Calculated properties

A Ga atom (bonded to 4 O at 1.81 to 1.89 Å) (the highest in coupling of 4 such) in InGaZnO4 in a low-density amorphous state at 4.75 g/cm³ (no defects, quench #8) was studied in r2SCAN (remark: such values missed their lab check; a learned potential made the glass), where its quadrupole coupling C_Q of ⁷¹Ga equals 20.0 MHz and its field-gradient asymmetry η equals 0.78.